Computed values

HSE06-D3(BJ)//r2SCAN+rVV10 run on ZnO(10-10) (wurtzite, P6_3mc, bare surface), reaction Zn* + 2 HCl(g) + DME(g) → Zn vacancy holding 2 H + ZnCl2(DME)(g) (DME = 1,2-dimethoxyethane) at a top Zn atom (originally bonded to 3 O), surface unit cell of 1.34 nm² (remark: not checked against measurements) finished: energy of the overall reaction per atom removed = -2.21 eV
ωB97M-V//r2SCAN+rVV10 run on α-AlF3(01-12) plus one AlF3 unit, reaction Al* + 3 F* + HNMe2(g) → AlF2(NMe2)(g) + HF(g) at the added Al atom (originally bonded to 5 F), surface unit cell of 1.92 nm² (remark: r2SCAN+rVV10 missed its lab check on which materials etch) finished: energy of the overall reaction per atom removed = 4.18 eV
rev-vdW-DF2//r2SCAN+rVV10 run on HfF4 in amorphous form, reaction Hf* + 4 F* + 2 SiBr4(g) → Hf vacancy + HfF2Br2(g) + 2 SiFBr3(g) at a top Hf atom (originally bonded to 6 F), surface unit cell of 1.39 nm² (remark: r2SCAN+rVV10 missed its lab check on which materials etch; one site of one small amorphous model) finished: energy of the overall reaction per atom removed = 1.71 eV
RPBE//r2SCAN+rVV10 run on (100) surface of β-ZrF4, reaction Zr* + 4 F* + 3 Hhfac(g) → Zr vacancy + ZrF(hfac)3(g) + 3 HF(g) at a top Zr atom (originally bonded to 6 F), surface unit cell of 1.54 nm² (remark: r2SCAN+rVV10 missed its lab check on which materials etch) finished: energy of the overall reaction per atom removed = 1.54 eV
r2SCAN+rVV10 run on pristine α-Al2O3(0001), reaction Al* + 3 HCl(g) + 2 PMe3(g) → Al vacancy holding 3 H + AlCl3(PMe3)2(g) at a top Al atom (originally bonded to 3 O), surface unit cell of 1.37 nm² (remark: not checked against measurements) finished: energy of the overall reaction per atom removed = -3.90 eV
ωB97M-V//r2SCAN+rVV10 run on MnCl2 (10-14), reaction Mn* + 2 Cl* + Hacac(g) → Mn vacancy + MnCl(acac)(g) + HCl(g) at a top Mn atom (originally bonded to 5 Cl), surface unit cell of 1.58 nm² (remark: r2SCAN+rVV10 missed its lab check on which materials etch) finished: energy of the overall reaction per atom removed = 2.84 eV
HSE06-D3(BJ)//r2SCAN+rVV10 run on chlorinated (-111) facet of m-HfO2 carrying 9.2 Cl per square nanometre, reaction Hf* + 4 Cl* + 2 H(Me2amd)(g) → Hf vacancy + HfCl2(Me2amd)2(g) + 2 HCl(g) (Me2amd = N,N'-dimethylacetamidinate) at a top Hf atom (originally bonded to 4 O and 3 Cl), surface unit cell of 1.31 nm² (remark: r2SCAN+rVV10 missed its lab check on which materials etch; includes the strain of a crowded layer; may include a rearrangement of the surface) finished: energy of the overall reaction per atom removed = 1.95 eV
ωB97M-V//r2SCAN+rVV10 run on LaF3(0001), reaction La* + 3 F* + Zn(C2H5)2(g) → La vacancy + LaF2(C2H5)(g) + ZnF(C2H5)(g) at a top La atom (originally bonded to 9 F), 1.33 nm² cell (remark: r2SCAN+rVV10 missed its lab check on which materials etch) finished: energy of the overall reaction per atom removed = 8.02 eV
rev-vdW-DF2//r2SCAN+rVV10 run on fluorinated β-phase Ga2O3(010) with 11.6 F per square nanometre, reaction Ga* + 3 F* + Ga(NMe2)3(g) → Ga vacancy + GaF2(NMe2)(g) + GaF(NMe2)2(g) at a top Ga atom (originally bonded to 3 F and 2 O), surface unit cell of 1.37 nm² (remark: r2SCAN+rVV10 missed its lab check on which materials etch; the surface is metastable, as it has a lower form) finished: energy of the overall reaction per atom removed = 3.48 eV
r2SCAN+rVV10 run on bulk InF3 (space group R-3c), etch reaction InF3(s) + 3 CH4(g) → In(CH3)3(g) + 3 HF(g) finished: energy of the overall reaction per atom removed = 6.40 eV
ωB97M-V//r2SCAN+rVV10 run on bare bixbyite In2O3(111), reaction In* + 3 HCl(g) + PEt3(g) → In vacancy holding 3 H + InCl3(PEt3)(g) at a top In atom (originally bonded to 5 O), 1.78 nm² cell (remark: not checked against measurements; the last uptake includes an O atom's return to its site) finished: energy of the overall reaction per atom removed = -3.00 eV
rev-vdW-DF2//r2SCAN+rVV10 run on bulk solid phase of ZrF4 (space group C2/c), etch reaction ZrF4(s) + 2 HNMe2(g) → ZrF2(NMe2)2(g) + 2 HF(g) (remark: only r2SCAN+rVV10 has a lab check's verdict) finished: energy of the overall reaction per atom removed = 4.11 eV